First-principles data

Compound & Space group & Case & Functional & Result \\
\hline
NpRh2Ge2 & I4/mmm & (100) surface, 4.0 Å film & r²SCAN & density of states within about 0.2 eV of the Fermi level 0.751 states/eV per atom; spin polarisation near the Fermi level 26.82 % \\
Fe2PtPdNi2 & P4/mmm & (110) surface, 7.4 Å film & HISS & density of states within about 0.2 eV of the Fermi level 0.212 states/eV per atom; spin polarisation near the Fermi level -14.01 %; largest spin moment on one atom 3.440 μB \\
Sr$_{2}$Ga$_{2}$Al & #12 & (0 1 0) surface, film thickness 9.2 Å & WC & density of states within about 0.2 eV of the Fermi level 0.679 states/eV per atom \\
Cs$_{2}$NbCl$_{4}$I$_{2}$ & #139 & (1 0 0) surface, film thickness 7.7 Å & r²SCAN & density of states within about 0.2 eV of the Fermi level 1.145 states/eV per atom \\